DFT results

## Fm-3m SnF3(110) on P42/mnm germanium dioxide (110)
r²SCAN+rVV10 with HSE06 band edges results
valence offset (film less substrate): 2.20 eV
conduction offset (film less substrate): 2.43 eV

## C2/m HgCdO2(100) on Pmn21 Cu2HgSiSe4(110)
r²SCAN+rVV10 with HSE06 band edges results
valence offset (film less substrate): -1.19 eV
conduction offset (film less substrate): -0.383 eV

## F-43m indium phosphide (110) on Fm-3m cesium zirconium chloride (110)
r²SCAN+rVV10 with HSE06 band edges results
valence offset (film less substrate): 3.03 eV
conduction offset (film less substrate): -0.509 eV

## R-3m MgAl2Se4(0001) on Cmcm tantalum(V) nitride (001)
r²SCAN+rVV10 with HSE06 band edges results
valence offset (film less substrate): -0.739 eV
conduction offset (film less substrate): -1.02 eV

## R-3c gallium fluoride (0001) on P63/mmc molybdenum ditelluride (0001)
r²SCAN+rVV10 with HSE06 band edges results
valence offset (film less substrate): -7.48 eV
conduction offset (film less substrate): -0.926 eV

## I-42d silver aluminum telluride (110) on F-43m cadmium selenide (110)
r²SCAN+rVV10 with HSE06 band edges results
valence offset (film less substrate): 0.696 eV
conduction offset (film less substrate): 1.27 eV

## Pm-3m rubidium manganese fluoride (100) on F-43m aluminum arsenide (100), lattice match 2
r²SCAN+rVV10 with HSE06 band edges results
valence offset (film less substrate): -2.30 eV
conduction offset (film less substrate): 1.21 eV

## P42/mcm silver hexafluorotantalate (001) on P42/nmc zirconia(001)
r²SCAN+rVV10 with HSE06 band edges results
valence offset (film less substrate): 0.130 eV
conduction offset (film less substrate): -0.363 eV

## Fm-3m SrO(100) on Pnma PbCl2(001)
r²SCAN+rVV10 with HSE06 band edges results
valence offset (film less substrate): 0.928 eV
conduction offset (film less substrate): 1.44 eV

## Fm-3m cesium fluoride (100) on P63mc cadmium selenide (10-10)
r²SCAN+rVV10 with HSE06 band edges results
valence offset (film less substrate): -2.80 eV
conduction offset (film less substrate): 3.09 eV

## Pm-3m barium stannate (110) on I-42d cadmium germanium arsenide (110)
r²SCAN+rVV10 with HSE06 band edges results
valence offset (film less substrate): -2.91 eV
conduction offset (film less substrate): -0.777 eV

## Pmn21 AgCu2PS4(010) on P42/mnm TiO2(100)
r²SCAN+rVV10 with HSE06 band edges results
valence offset (film less substrate): 2.33 eV
conduction offset (film less substrate): 1.45 eV

## Pbam calcium orthostannate (010) on R-3m nickel bromide (0001)
r²SCAN+rVV10 with HSE06 band edges results
valence offset (film less substrate): 0.792 eV
conduction offset (film less substrate): 1.99 eV

## P212121 barium germanate (001) on P63/m silicon nitride (11-20)
r²SCAN+rVV10 with HSE06 band edges results
valence offset (film less substrate): -3.03 eV
conduction offset (film less substrate): -3.32 eV

## Pmn21 Te2SO7(010) on F-43m gallium nitride (100)
r²SCAN+rVV10 with HSE06 band edges results
valence offset (film less substrate): -1.61 eV
conduction offset (film less substrate): 0.216 eV

## Cmcm magnesium dititanate (110) on Fm-3m barium telluride (100)
r²SCAN+rVV10 with HSE06 band edges results
valence offset (film less substrate): -2.95 eV
conduction offset (film less substrate): -0.544 eV

## P42/nmc zirconia(100) on R-3m boron suboxide (01-12)
r²SCAN+rVV10 with HSE06 band edges results
valence offset (film less substrate): -2.82 eV
conduction offset (film less substrate): 0.0699 eV

## F-43m boron nitride (110) on Fm-3m strontium sulfide (100)
r²SCAN+rVV10 with HSE06 band edges results
valence offset (film less substrate): -2.62 eV
conduction offset (film less substrate): -0.249 eV

## R-3 magnesium titanate (0001) on P63/mmc lithium arsenide (0001)
r²SCAN+rVV10 with HSE06 band edges results
valence offset (film less substrate): -4.12 eV
conduction offset (film less substrate): 0.0616 eV

## Pnnm tetraindium triselenide (010) on I-4 zinc aluminum telluride (100)
r²SCAN+rVV10 with HSE06 band edges results
valence offset (film less substrate): 2.10 eV
conduction offset (film less substrate): 0.524 eV

## Fm-3m SnTe(110) on I4/mmm Sr2ZnN2(001), fit 2
r²SCAN+rVV10 with HSE06 band edges results
valence offset (film less substrate): 0.267 eV
conduction offset (film less substrate): -1.10 eV

## P63mc cadmium sulfide (10-10) on P42/mnm titanium dioxide (110)
r²SCAN+rVV10 with HSE06 band edges results
valence offset (film less substrate): 1.40 eV
conduction offset (film less substrate): 0.217 eV

## P3121 Se(10-10) on Cmc21 Si2N2O(100), fit 4
r²SCAN+rVV10 with HSE06 band edges results
valence offset (film less substrate): 2.72 eV
conduction offset (film less substrate): -2.35 eV

## C2/m Ga2O3(100) on Ima2 Sr2In2O5(100)
r²SCAN+rVV10 with HSE06 band edges results
valence offset (film less substrate): -2.85 eV
conduction offset (film less substrate): -0.977 eV